Computed values

formula, system, theory, remark, result
Ni(CH₃)Cl* + H* → NiCl* + CH₄* step on the (111) surface of Ni, -, r2SCAN+rVV10//rev-vdW-DF2, "the same calculation in rev-vdW-DF2 missed its lab check; the saddle is only one stage's, and another may be higher; DFT didn't follow the whole path", activation barrier from the separately adsorbed reactants 0.61 eV
bare Mo(110), "band of the antisymmetric C-H stretch of CH3 bonded to N (2 modes per cell) at the reacting site after the step NMe2* → NMe* + CH3* (earlier: NMe2 is adsorbed alone), 1.1 nm² cell", r2SCAN+rVV10, not checked against measurements; the product may have lower forms, "infrared intensity (per cell, field normal to the surface) 0.0 km/mol"
the reaction Ti(CH3)2Cp2(g) + 3/2 SiH3Cl(g) → TiSi(s) + 16/7 CpH(g) + 1/2 SiHCl3(g) + 2 H2(g) + 4/7 CH4(g), -, RPBE//rev-vdW-DF2, "this method missed its lab check, putting depositions too far uphill", electronic reaction energy 0.00 eV; reaction free energy with each gas at 1 bar (200 °C) -1.88 eV; reaction free energy with each gas at 1 bar (300 °C) -2.23 eV; reaction free energy with each gas at 1 bar (400 °C) -2.58 eV
H interstitial in an amorphous In-Ga mixed oxide (In:Ga = 1:2 by moles of metal), "simulation cell of 180 atoms, sample ID 6", HISS + transition-state theory with r2SCAN prefactors, "a learned potential made the glass; the activation energy is too high, to judge by measurements", "log10 of the defect's diffusivity in cm²/s (at 100 °C, Fermi level at the conduction band minimum, with trapping at charge -1) -17.3; log10 of the defect's diffusivity in cm²/s (at 200 °C, Fermi level at the conduction band minimum, with trapping at charge -1) -14.1; log10 of the defect's diffusivity in cm²/s (at 300 °C, Fermi level at the conduction band minimum, with trapping at charge -1) -12.0"